Relaxed structures from a DFT study of the aqueous equilibrium [Ce(H2O)8]³⁺ + CH3O3S⁻ ⇌ [Ce(CH3O3S)(H2O)8]²⁺; ligand, in any protonation state: methanesulfonate

They can include metastable forms and fragments. Learned potentials proposed many of the starting structures.

A dissolved species (1 C, 1 Ce, 15 H, 9 O and 1 S atoms, charge +2, doublet), relaxed in B3LYP-D4 in a continuum of water:
27
pbc="F F F"
Ce 0.67 -0.164 0.196
O -1.701 -1.034 0.608
S -2.446 0.231 0.876
C -3.563 0.469 -0.471
O -1.434 1.317 0.816
O -3.218 0.204 2.104
H -4.084 1.423 -0.315
H -2.984 0.488 -1.402
H -4.279 -0.364 -0.472
O 0.652 0.291 2.718
O 1.655 2.191 0.258
O 0.49 -2.171 -1.377
O 1.68 -2.191 1.402
O -0.311 0.744 -1.968
O 2.98 -0.27 -0.863
H 2.26 -2.023 2.162
H -0.509 1.693 -2.01
H -0.414 -2.453 -1.593
H 1.061 2.871 0.618
H 3.249 -1.107 -1.275
H 0.335 1.164 3
H 1.972 2.548 -0.587
H 2.149 -2.838 0.852
H 1.455 0.12 3.235
H 3.238 0.426 -1.489
H 0.15 0.533 -2.795
H 0.949 -2.098 -2.23

A dissolved species (1 C, 1 Ce, 13 H, 8 O and 1 S atoms, charge +2, doublet), relaxed in B3LYP-D4 in a continuum of water:
24
pbc="F F F"
Ce 0.427 0.958 -0.163
O 1.135 -1.341 -0.064
S 1.03 -2.63 0.691
C -0.081 -3.634 -0.248
O 0.41 -2.396 2.004
O 2.313 -3.311 0.756
H -0.199 -4.591 0.278
H -1.044 -3.112 -0.322
H 0.353 -3.79 -1.244
O 2.484 2.439 -0.134
O -1.065 2.81 0.673
O 0.067 2.245 -2.296
O -1.623 -0.109 -1.184
O -0.289 0.231 2.13
H 3.055 2.42 0.653
H -0.791 2.202 -2.749
H -0.139 -0.739 2.247
H -1.527 3.353 0.014
H -2.443 0.41 -1.226
H -1.719 2.616 1.365
H 0.358 3.169 -2.365
H 2.38 3.378 -0.36
H -1.88 -0.982 -0.845
H -1.209 0.404 2.389

A dissolved species (1 C, 1 Ce, 13 H, 8 O and 1 S atoms, charge +2, doublet), relaxed in B3LYP-D4 in a continuum of water:
24
pbc="F F F"
Ce 0.207 1.086 0.005
O 1.231 -1.096 0.017
S 1.239 -2.433 0.694
C 0.057 -3.411 -0.186
O 0.756 -2.298 2.076
O 2.538 -3.075 0.579
H 0.032 -4.408 0.275
H -0.924 -2.924 -0.105
H 0.373 -3.477 -1.235
O 2.25 2.521 0.242
O -1.638 2.611 0.79
O 0.153 2.149 -2.281
O -1.639 -0.237 -1.07
O -0.361 0.185 2.268
H 2.2 3.472 0.051
H -0.639 2.087 -2.839
H -0.045 -0.746 2.372
H -2.12 3.145 0.137
H -1.411 -1.078 -1.499
H -2.31 2.271 1.404
H 0.514 3.038 -2.425
H 3.088 2.216 -0.144
H -2.26 0.208 -1.67
H -1.291 0.195 2.545

A dissolved species (1 C, 1 Ce, 17 H, 10 O and 1 S atoms, charge +2, doublet), relaxed in B3LYP-D4 in a continuum of water:
30
pbc="F F F"
Ce 0.189 0.476 -0.074
O -0.364 -1.751 -1.381
S 0.372 -2.725 -0.533
C -0.828 -3.786 0.212
O 1.005 -1.935 0.557
O 1.307 -3.558 -1.27
H -1.539 -3.165 0.769
H -1.335 -4.34 -0.589
H -0.301 -4.478 0.883
O -1.888 -0.573 1.054
O 0.346 0.462 2.519
O 2.329 -0.087 -1.407
O 0.608 2.319 -1.849
O -1.786 0.746 -1.739
O -1.158 2.546 0.694
O 2.103 2.016 0.768
H 2.682 2.339 0.059
H -2.508 1.299 -1.399
H -0.856 3.395 0.332
H 2.774 0.682 -1.797
H 1.005 3.149 -1.54
H -2.228 -0.102 1.831
H 0.261 -0.425 2.903
H 1.829 2.808 1.256
H 1.183 0.81 2.868
H -1.193 2.674 1.656
H 3.023 -0.585 -0.947
H -0.186 2.576 -2.344
H -2.196 -0.107 -1.955
H -2.651 -0.682 0.465

A dissolved species (1 C, 1 Ce, 13 H, 8 O and 1 S atoms, charge +2, doublet), relaxed in B3LYP-D4 in a continuum of water:
24
pbc="F F F"
Ce 0.346 -0.562 -0.077
O -1.859 0.449 -0.923
S -1.432 1.859 -1.154
C -2.238 2.86 0.056
O 0.028 1.881 -0.854
O -1.773 2.368 -2.467
H -3.32 2.802 -0.124
H -1.882 3.891 -0.068
H -1.985 2.474 1.051
O -0.671 0.301 2.06
O 1.739 -1.418 -1.988
O -1.048 -2.605 -0.552
O 2.502 0.611 0.539
O 1.363 -2.264 1.51
H -0.129 0.297 2.866
H -1.542 -0.036 2.325
H 1.692 -2.351 -2.255
H 2.676 -1.17 -2.045
H -0.631 -3.482 -0.574
H -1.654 -2.579 -1.311
H 2.69 1.462 0.11
H 3.339 0.118 0.526
H 1.877 -2.987 1.116
H 1.911 -1.92 2.235

A dissolved species (1 C, 1 Ce, 17 H, 10 O and 1 S atoms, charge +2, doublet), relaxed in B3LYP-D4 in a continuum of water:
30
pbc="F F F"
Ce 0.17 0.475 -0.087
O -0.326 -1.788 -1.355
S 0.432 -2.726 -0.486
C -0.742 -3.804 0.276
O 1.037 -1.898 0.592
O 1.392 -3.547 -1.202
H -1.472 -3.192 0.818
H -1.231 -4.387 -0.516
H -0.199 -4.468 0.963
O -1.91 -0.587 1.021
O 0.289 0.493 2.514
O 2.332 -0.067 -1.393
O 0.592 2.314 -1.868
O -1.777 0.696 -1.789
O -1.199 2.544 0.655
O 2.056 2.046 0.773
H 1.757 2.838 1.248
H -2.509 1.25 -1.474
H -1.254 2.666 1.617
H 2.767 0.7 -1.799
H 0.97 3.152 -1.558
H -2.271 -0.11 1.785
H 0.257 -0.395 2.905
H 2.637 2.376 0.068
H 1.093 0.901 2.872
H -0.891 3.395 0.306
H 3.033 -0.548 -0.926
H -0.195 2.556 -2.382
H -2.176 -0.163 -2.001
H -2.662 -0.723 0.423

A dissolved species (1 C, 1 Ce, 17 H, 10 O and 1 S atoms, charge +2, doublet), relaxed in B3LYP-D4 in a continuum of water:
30
pbc="F F F"
Ce 0.15 0.498 -0.11
O -0.47 -1.87 -1.199
S 0.362 -2.726 -0.32
C -0.73 -3.706 0.665
O 1.077 -1.802 0.606
O 1.247 -3.628 -1.037
H -1.405 -3.033 1.207
H -1.294 -4.366 -0.008
H -0.122 -4.297 1.363
O -2.043 -0.48 0.849
O 0.226 0.46 2.494
O 1.913 -0.059 -1.943
O 0.793 2.586 -1.528
O -1.547 0.815 -2.019
O -1.029 2.564 0.872
O 2.455 1.337 0.717
H 2.996 1.814 0.069
H -2.066 1.635 -2.01
H -1.729 2.4 1.524
H 2.681 -0.607 -1.717
H 1.176 3.332 -1.039
H -2.578 0.136 1.374
H 0.719 -0.303 2.835
H 2.465 1.886 1.517
H 0.631 1.235 2.917
H -1.411 3.187 0.233
H 2.281 0.767 -2.297
H 0.096 2.971 -2.082
H -2.194 0.099 -2.12
H -2.647 -0.848 0.186

A dissolved species (1 C, 1 Ce, 17 H, 10 O and 1 S atoms, charge +2, doublet), relaxed in B3LYP-D4 in a continuum of water:
30
pbc="F F F"
Ce -0.131 -0.76 0.124
O -0.788 1.609 0.181
S -0.242 2.993 0.295
C -0.214 3.626 -1.357
O -1.107 3.849 1.094
O 1.152 2.954 0.768
H -1.24 3.624 -1.747
H 0.187 4.648 -1.325
H 0.433 2.977 -1.964
O -0.224 -2.921 1.555
O -2.467 -0.799 1.174
O 0.129 -0.043 -2.331
O 1.669 -2.365 -0.786
O -1.493 -2.419 -1.294
O 0.472 -0.084 2.548
O 2.109 0.486 0.076
H -0.634 -2.84 2.431
H 0.632 -3.351 1.711
H -2.808 -1.645 1.506
H -2.631 -0.157 1.883
H -0.307 0.79 -2.572
H -0.116 -0.675 -3.026
H 1.506 -3.315 -0.675
H 2.574 -2.218 -0.466
H -1.718 -3.257 -0.859
H -1.15 -2.664 -2.168
H 0.984 -0.741 3.045
H 0.959 0.75 2.649
H 1.944 1.425 0.334
H 2.518 0.524 -0.803

A dissolved species (1 C, 1 Ce, 17 H, 10 O and 1 S atoms, charge +2, doublet), relaxed in B3LYP-D4 in a continuum of water:
30
pbc="F F F"
Ce -0.529 -0.394 0.449
O 1.083 0.052 -1.339
S 2.393 0.675 -1.685
C 1.993 2.173 -2.537
O 3.163 -0.166 -2.591
O 3.122 1.048 -0.463
H 1.413 1.916 -3.433
H 1.405 2.808 -1.863
H 2.932 2.669 -2.814
O -2.607 -0.261 -1.044
O -0.955 2.115 -0.092
O -2.216 -2.086 1.468
O -1.612 0.667 2.524
O -0.511 -2.497 -1.048
O 1.363 0.907 1.626
O 1.019 -2.04 1.625
H -3.253 0.44 -0.856
H -3.128 -1.07 -1.167
H -1.852 2.446 0.075
H -0.748 2.383 -1.001
H -1.876 -2.623 2.203
H -2.588 -2.725 0.839
H -1.113 1.373 2.966
H -1.887 0.062 3.233
H -0.671 -3.345 -0.604
H 0.306 -2.62 -1.557
H 2.094 1.044 0.975
H 1.098 1.796 1.909
H 0.735 -2.962 1.736
H 1.429 -1.785 2.467

A dissolved species (1 C, 1 Ce, 17 H, 10 O and 1 S atoms, charge +2, doublet), relaxed in B3LYP-D4 in a continuum of water:
30
pbc="F F F"
Ce -0.147 -0.828 0.004
O -0.928 1.526 0.061
S -0.397 2.866 0.44
C 0.052 3.646 -1.083
O -1.403 3.687 1.095
O 0.842 2.704 1.228
H 0.794 3.013 -1.589
H -0.854 3.745 -1.697
H 0.475 4.633 -0.855
O -0.06 -2.863 1.574
O -2.487 -0.935 1.036
O 0.073 -0.076 -2.439
O 1.686 -2.396 -0.907
O -1.491 -2.545 -1.364
O 0.285 0.104 2.388
O 2.068 0.494 -0.024
H 0.823 -3.229 1.744
H -0.46 -2.741 2.45
H -2.648 -0.302 1.754
H -2.798 -1.792 1.371
H -0.092 0.872 -2.566
H -0.506 -0.526 -3.076
H 1.596 -3.336 -0.683
H 2.597 -2.161 -0.667
H -1.934 -3.238 -0.848
H -1.006 -3.015 -2.061
H 0.956 -0.378 2.898
H 0.614 1.023 2.32
H 1.924 1.366 0.401
H 2.428 0.684 -0.905

A dissolved species (1 C, 1 Ce, 17 H, 10 O and 1 S atoms, charge +2, doublet), relaxed in B3LYP-D4 in a continuum of water:
30
pbc="F F F"
Ce 0.72 -0.011 -0.097
O -1.267 1.145 0.771
S -2.463 1.038 1.655
C -3.749 0.374 0.636
O -2.22 0.065 2.732
O -2.894 2.345 2.131
H -3.424 -0.608 0.267
H -3.922 1.064 -0.199
H -4.654 0.275 1.251
O -1.165 -1.119 -1.427
O 0.043 -1.258 2.022
O 2.515 -0.169 -1.952
O 1.31 -2.522 -0.424
O 0.215 1.735 -1.952
O 2.902 -0.494 1.202
O 1.875 2.2 0.531
H 2.811 2.171 0.787
H 2.187 -2.685 -0.808
H 2.983 -1.391 1.563
H -0.052 -2.219 1.934
H 2.84 0.676 -2.302
H -1.942 -0.571 -1.621
H 0.202 1.394 -2.861
H -0.937 -1.556 -2.263
H 3.729 -0.336 0.718
H 0.691 -3.011 -0.989
H -0.645 2.169 -1.832
H 3.31 -0.684 -1.739
H 1.806 2.906 -0.131
H -0.807 -0.922 2.396

A dissolved species (1 C, 1 Ce, 19 H, 11 O and 1 S atoms, charge +2, doublet), relaxed in B3LYP-D4 in a continuum of water:
33
pbc="F F F"
Ce -0.525 -0.752 -0.095
O 0.868 1.368 0.449
S 2.014 2.062 -0.191
C 2.381 3.457 0.828
O 1.641 2.564 -1.521
O 3.203 1.2 -0.215
H 3.227 3.993 0.378
H 2.641 3.093 1.83
H 1.492 4.1 0.865
O -2.766 -0.842 -1.442
O 0.288 -0.596 2.375
O -1.944 1.31 0.639
O -0.04 -3.17 0.74
O -0.353 0.741 -2.199
O -0.326 -2.366 -2.107
O 1.98 -1.296 -0.41
O -2.488 -1.561 1.404
H -0.102 -3.291 1.701
H -2.945 -0.841 1.867
H 0.332 1.444 -2.144
H -0.907 -2.164 -2.857
H 2.593 -0.536 -0.297
H 0.713 0.275 2.447
H -2.903 -0.076 -2.022
H -1.327 2.061 0.65
H -2.642 1.558 0.012
H -2.239 -2.195 2.095
H 0.567 -2.438 -2.482
H 2.294 -1.992 0.188
H -3.558 -0.886 -0.883
H -0.596 -3.867 0.357
H -0.171 0.254 -3.018
H -0.401 -0.608 3.058

A dissolved species (1 C, 1 Ce, 17 H, 10 O and 1 S atoms, charge +2, doublet), relaxed in B3LYP-D4 in a continuum of water:
30
pbc="F F F"
Ce -0.1 -0.86 -0.185
O -0.078 1.457 0.759
S 0.24 2.813 0.232
C 0.081 3.919 1.598
O 1.628 2.875 -0.241
O -0.736 3.21 -0.791
H -0.95 3.86 1.972
H 0.307 4.933 1.242
H 0.795 3.613 2.374
O 0.556 -3.269 0.449
O -1.342 0.658 -1.807
O 1.95 0.281 -1.231
O -1.612 -0.947 1.892
O 0.448 -2.076 -2.389
O -2.251 -2.152 -0.784
O 1.538 -0.843 1.822
H 0.363 -3.551 1.357
H 0.214 -3.976 -0.121
H -1.181 0.535 -2.756
H -1.251 1.621 -1.635
H 2.799 -0.165 -1.082
H 2.069 1.206 -0.92
H -1.15 -0.838 2.738
H -2.169 -1.735 1.999
H 0.749 -1.506 -3.115
H -0.268 -2.615 -2.763
H -2.619 -1.979 -1.666
H -2.227 -3.119 -0.698
H 1.869 0.049 2.016
H 2.329 -1.398 1.735

A dissolved species (1 C, 1 Ce, 15 H, 9 O and 1 S atoms, charge +2, doublet), relaxed in B3LYP-D4 in a continuum of water:
27
pbc="F F F"
Ce -0.212 -0.429 -0.513
O 1.363 1.593 -0.456
S 0.6 2.544 0.404
C 1.511 2.739 1.904
O -0.672 1.853 0.737
O 0.425 3.855 -0.191
H 0.933 3.397 2.567
H 1.648 1.75 2.358
H 2.479 3.196 1.658
O 0.6 -0.713 1.893
O -1.839 0.922 -1.942
O -0.805 -2.903 -0.337
O 0.104 -1.128 -2.947
O -2.372 -0.654 0.844
O 2.121 -1.473 -0.667
H -0.05 -0.525 2.589
H 0.994 -1.568 2.127
H -2.562 1.38 -1.485
H -2.239 0.507 -2.723
H -0.159 -3.542 -0.678
H -1.068 -3.236 0.536
H 0.734 -1.843 -3.131
H -0.684 -1.329 -3.479
H -3.11 -1.101 0.398
H -2.728 0.198 1.143
H 2.801 -1.064 -0.107
H 2.187 -2.427 -0.499

A dissolved species (1 C, 1 Ce, 19 H, 11 O and 1 S atoms, charge +2, doublet), relaxed in B3LYP-D4 in a continuum of water:
33
pbc="F F F"
Ce -0.688 -0.512 0.07
O 0.561 1.735 0.011
S 1.728 2.321 -0.695
C 3.111 2.119 0.391
O 1.56 3.744 -0.951
O 2.022 1.534 -1.913
H 4.002 2.524 -0.107
H 3.237 1.048 0.596
H 2.903 2.667 1.319
O -3.041 -0.734 -1.013
O 0.422 0.119 2.32
O -2.143 1.51 0.828
O 0.275 -2.624 1.279
O -0.561 0.415 -2.359
O -0.854 -2.615 -1.448
O 1.685 -1.044 -0.834
O -2.348 -1.422 1.844
H 1.07 -2.464 1.812
H -2.818 -0.747 2.358
H 0.325 0.804 -2.511
H -0.063 -2.797 -1.98
H 2.035 -0.284 -1.344
H 0.604 1.072 2.359
H -3.267 -0.037 -1.651
H -1.622 2.313 0.657
H -2.967 1.627 0.329
H -1.919 -1.995 2.499
H -1.589 -2.567 -2.08
H 2.356 -1.245 -0.163
H -3.785 -0.762 -0.391
H 0.509 -3.349 0.679
H -0.673 -0.265 -3.041
H -0.068 -0.089 3.131

A dissolved species (1 C, 1 Ce, 19 H, 11 O and 1 S atoms, charge +2, doublet), relaxed in B3LYP-D4 in a continuum of water:
33
pbc="F F F"
Ce -0.208 0.593 0.324
O 2.086 -1.442 -2.287
S 0.761 -2.075 -2.173
C 0.972 -3.567 -1.245
O -0.156 -1.226 -1.367
O 0.173 -2.429 -3.459
H 1.648 -4.228 -1.805
H 1.402 -3.308 -0.27
H -0.013 -4.037 -1.123
O -1.368 1.14 2.593
O -0.764 1.556 -2.045
O -1.258 -1.529 1.442
O 1.569 -1.027 1.333
O 1.356 2.08 1.835
O -0.813 3.148 0.291
O -2.789 0.579 -0.133
O 2.072 0.884 -0.855
H -1.769 2.02 2.66
H -3.004 1.102 -0.921
H 2.481 -0.708 1.25
H 2.086 1.656 -1.442
H -2.218 -1.547 1.303
H -0.514 2.484 -2.172
H 1.249 1.908 2.784
H 2.298 1.934 1.655
H -0.501 3.597 1.093
H 1.459 -1.251 2.27
H -0.369 1.076 -2.789
H -3.344 0.94 0.577
H -2.045 0.521 2.909
H -1.752 3.377 0.213
H 2.202 0.102 -1.445
H -0.927 -2.326 0.998

A dissolved species (1 C, 1 Ce, 17 H, 10 O and 1 S atoms, charge +2, doublet), relaxed in B3LYP-D4 in a continuum of water:
30
pbc="F F F"
Ce 0.153 0.49 -0.11
O -0.467 -1.87 -1.221
S 0.36 -2.733 -0.343
C -0.737 -3.713 0.635
O 1.075 -1.815 0.589
O 1.245 -3.634 -1.061
H -1.412 -3.041 1.179
H -1.302 -4.369 -0.042
H -0.133 -4.31 1.332
O -2.036 -0.474 0.864
O 0.229 0.423 2.49
O 1.949 -0.049 -1.914
O 0.782 2.574 -1.543
O -1.562 0.791 -2.007
O -1.013 2.568 0.863
O 2.435 1.376 0.737
H 2.979 1.857 0.094
H -2.132 1.575 -1.96
H -1.777 2.418 1.444
H 2.727 -0.573 -1.663
H 1.157 3.327 -1.059
H -2.504 0.097 1.494
H 0.772 -0.309 2.822
H 2.424 1.93 1.534
H 0.584 1.219 2.917
H -1.31 3.218 0.206
H 2.302 0.782 -2.27
H 0.08 2.947 -2.098
H -2.166 0.039 -2.118
H -2.699 -0.741 0.209

A dissolved species with 12 outer waters (1 C, 1 Ce, 43 H, 23 O and 1 S atoms, charge +2, doublet), relaxed in B3LYP-D4 in a continuum of water:
69
pbc="F F F"
Ce 0.212 0.073 -0.67
O 1.74 2.137 -0.688
S 2.733 2.849 -1.514
C 4.117 3.167 -0.461
O 2.217 4.148 -1.962
O 3.211 1.999 -2.618
H 4.878 3.703 -1.044
H 4.506 2.206 -0.103
H 3.772 3.78 0.381
O -2.007 -0.053 -2.213
O 1.102 0.798 1.672
O -1.172 2.227 0.001
O 0.982 -1.966 0.74
O 0.619 0.874 -3.059
O 0.041 -2.098 -2.061
O 2.743 -0.567 -1.266
O -1.851 -0.581 0.674
H 0.543 -2.207 1.591
H -2.088 0.044 1.394
H 1.525 1.13 -3.309
H 0.909 -2.535 -2.231
H 3.099 0.14 -1.837
H 1.159 1.776 1.821
H -2.505 0.805 -2.169
H -0.685 3.085 -0.026
H -1.489 2.116 0.924
H -2.102 -1.49 0.969
H -0.55 -2.805 -1.719
H 3.201 -0.461 -0.39
H -2.578 -0.698 -1.768
H 0.953 -2.769 0.201
H 0.202 0.4 -3.814
H 0.655 0.442 2.477
O 2.606 -3 -2.468
H 2.836 -2.161 -2
H 2.902 -3.71 -1.879
O -0.387 -2.656 3.014
H -1.198 -2.948 2.522
H -0.093 -3.413 3.542
O -1.066 -0.438 -4.78
H -1.554 -0.439 -3.925
H -0.82 -1.364 -4.927
O 0.175 4.627 -0.09
H -0.277 5.483 -0.141
H 0.841 4.618 -0.813
O -3.103 2.4 -1.907
H -3.998 2.412 -1.535
H -2.495 2.457 -1.129
O -0.288 -0.088 3.867
H -0.372 -1.058 3.686
H 0.095 -0.005 4.753
O -2.085 1.463 2.518
H -1.501 0.998 3.163
H -2.898 1.69 2.992
O 3.679 -0.093 1.232
H 3.837 -0.897 1.749
H 2.779 0.214 1.504
O 1.294 3.474 2.182
H 0.895 3.971 1.432
H 0.763 3.716 2.955
O -1.57 -4.15 -1.058
H -2.287 -4.397 -1.664
H -1.027 -4.95 -0.979
O -2.44 -3.14 1.37
H -2.191 -3.6 0.536
H -3.364 -3.41 1.587
O -5.015 -3.89 1.974
H -5.648 -3.156 1.917
H -5.117 -4.23 2.877

A dissolved species with 12 outer waters (1 C, 1 Ce, 43 H, 23 O and 1 S atoms, charge +2, doublet), relaxed in B3LYP-D4 in a continuum of water:
69
pbc="F F F"
Ce 0.038 0.003 0.254
O 1.476 2.244 0.204
S 2.258 3.009 -0.798
C 3.772 3.461 -0.008
O 1.561 4.241 -1.18
O 2.606 2.159 -1.949
H 4.379 4.025 -0.729
H 4.285 2.54 0.296
H 3.536 4.081 0.867
O -2.281 0.161 -0.806
O 1.34 0.462 2.496
O -1.225 1.94 1.382
O 1.047 -2.227 1.256
O 0.041 1.016 -2.119
O -0.544 -2.029 -1.288
O 2.441 -0.473 -0.789
O -1.489 -1.038 2.028
H 1.869 -2.477 0.809
H -2.238 -0.449 2.27
H 0.914 1.337 -2.411
H 0.282 -2.543 -1.441
H 2.676 0.291 -1.352
H 1.294 1.39 2.824
H -2.561 1.064 -1.094
H -1.243 2.764 0.843
H -2.151 1.692 1.573
H -1.013 -1.258 2.854
H -0.785 -1.687 -2.182
H 3.052 -0.423 -0.005
H -3.071 -0.27 -0.416
H 0.466 -3.035 1.225
H -0.279 0.389 -2.808
H 1.059 -0.132 3.224
O 1.988 -2.874 -1.972
H 2.315 -2.045 -1.543
H 2.575 -3.586 -1.676
O -0.601 -4.357 1.401
H -1.402 -4.111 0.881
H -0.268 -5.165 0.982
O -0.793 -0.963 -3.794
H -1.534 -0.977 -4.417
H -0.032 -1.427 -4.231
O 3.805 -0.26 1.52
H 2.985 0.055 1.972
H 4.405 0.501 1.521
O -1.099 4.174 -0.259
H -1.356 5.053 0.059
H -0.182 4.269 -0.6
O -3.638 0.683 2.143
H -4.208 0.815 2.915
H -4.107 0.048 1.558
O 1.342 3.188 2.842
H 1.296 3.073 1.87
H 0.47 3.529 3.09
O 0.458 -1.694 3.924
H 0.664 -2.181 4.736
H 0.894 -2.17 3.188
O 1.463 -2.22 -4.598
H 1.363 -3.018 -5.14
H 1.723 -2.545 -3.703
O -2.923 2.663 -1.691
H -2.299 3.266 -1.223
H -3.806 2.97 -1.437
O -2.651 -3.346 -0.167
H -3.015 -3.993 -0.79
H -1.927 -2.88 -0.66
O -4.389 -1.264 0.328
H -5.169 -1.348 -0.241
H -3.857 -2.087 0.186

A dissolved species with 12 outer waters (1 C, 1 Ce, 41 H, 22 O and 1 S atoms, charge +2, doublet), relaxed in B3LYP-D4 in a continuum of water:
66
pbc="F F F"
Ce 0.401 -1.672 0.089
O -0.091 -4.107 -0.728
S 0.054 -4.86 0.544
C -1.549 -5.434 1.009
O 0.473 -3.851 1.559
O 0.939 -6.005 0.461
H -2.22 -4.569 1.073
H -1.891 -6.141 0.242
H -1.459 -5.935 1.983
O -2.039 -1.929 0.738
O 0.07 -0.803 2.494
O 2.726 -1.611 1.096
O 2.164 -1.393 -1.792
O -0.805 -1.351 -2.134
O 0.544 0.847 -0.161
O 3.313 0.669 -0.411
H 3.783 1.505 -0.638
H -0.682 -0.422 -2.445
H 0.098 1.449 0.486
H 2.825 -1.597 2.084
H 2.73 -0.632 -1.517
H -2.297 -1.108 1.209
H 0.772 -0.235 2.846
H 2.377 0.928 -0.258
H -0.759 -0.278 2.536
H 0.175 1.075 -1.057
H 3.188 -0.819 0.751
H 1.781 -1.145 -2.647
H -1.779 -1.469 -2.052
H -2.628 -1.963 -0.052
O -2.587 2.852 -1.895
H -2.096 3.551 -1.396
H -3.118 3.319 -2.558
O 4.335 3.163 -1.108
H 3.442 3.572 -1.13
H 4.811 3.636 -0.409
O -3.475 -1.52 -1.541
H -4.261 -1.937 -1.923
H -3.744 -0.615 -1.222
O -0.746 2.599 1.488
H -0.238 2.942 2.239
H -0.898 3.369 0.886
O -2.395 0.537 2.028
H -2.977 0.711 2.783
H -1.889 1.375 1.869
O 2.99 -1.71 3.787
H 2.4 -2.473 4.011
H 2.599 -0.947 4.239
O -0.982 4.512 -0.44
H -0.062 4.441 -0.795
H -1.142 5.453 -0.274
O -0.464 1.296 -2.619
H 0.163 1.828 -3.156
H -1.259 1.864 -2.471
O 1.569 3.813 -1.252
H 1.502 3.561 -2.202
H 1.417 2.979 -0.777
O -3.919 0.89 -0.433
H -3.434 0.789 0.412
H -3.452 1.61 -0.917
O 1.379 2.947 -3.887
H 2.191 2.551 -4.243
H 1.061 3.546 -4.581
O 1.404 -3.911 4.163
H 0.649 -3.766 4.755
H 1.013 -3.974 3.264

A dissolved species with 12 outer waters (1 C, 1 Ce, 41 H, 22 O and 1 S atoms, charge +2, doublet), relaxed in B3LYP-D4 in a continuum of water:
66
pbc="F F F"
Ce 0.369 0.069 -0.278
O -0.396 -3.893 -1.775
S 0.347 -3.809 -0.516
C -0.678 -4.485 0.756
O 0.605 -2.404 -0.112
O 1.599 -4.573 -0.535
H -1.607 -3.901 0.789
H -0.888 -5.534 0.509
H -0.141 -4.41 1.71
O -2.092 -0.584 -0.064
O 0.166 -0.497 2.303
O 2.429 -0.569 -1.716
O 1.054 2.102 -1.633
O -0.599 -0.149 -2.636
O -0.845 2.097 0.765
O 2.541 0.767 0.974
H 3.234 1.037 0.328
H -0.948 0.72 -2.934
H -1.424 1.908 1.543
H 2.915 -1.386 -1.442
H 1.546 2.855 -1.236
H -2.371 -0.941 0.808
H 0.953 -1.072 2.437
H 2.28 1.592 1.452
H 0.264 0.242 2.952
H -1.405 2.622 0.147
H 3.083 0.155 -1.659
H 0.339 2.456 -2.206
H -1.344 -0.795 -2.664
H -2.385 -1.215 -0.761
O 3.786 -2.848 -0.972
H 4.14 -2.667 -0.087
H 3.079 -3.512 -0.818
O -1.206 2.509 -3.123
H -1.349 2.996 -3.948
H -1.792 2.921 -2.446
O 0.167 1.627 4.072
H -0.795 1.733 3.889
H 0.24 1.432 5.019
O -2.358 1.567 3.001
H -3.18 2.048 3.179
H -2.593 0.611 2.961
O -2.536 3.479 -0.936
H -2.556 4.443 -0.823
H -3.454 3.191 -0.807
O 2.583 -1.84 1.991
H 2.123 -2.238 1.23
H 2.788 -0.932 1.679
O -2.45 -2.112 -2.275
H -1.82 -2.857 -2.169
H -3.18 -2.421 -2.861
O 1.423 3.054 2.016
H 0.603 2.85 1.507
H 1.193 2.751 2.918
O 4.176 1.627 -1.064
H 3.847 2.541 -0.915
H 5.138 1.664 -0.954
O -2.429 -1.154 2.595
H -1.441 -1.126 2.63
H -2.71 -1.917 3.121
O -4.506 -2.958 -3.908
H -5.262 -2.349 -3.91
H -4.243 -3.02 -4.841
O 2.725 3.881 -0.343
H 2.816 4.833 -0.502
H 2.432 3.786 0.586
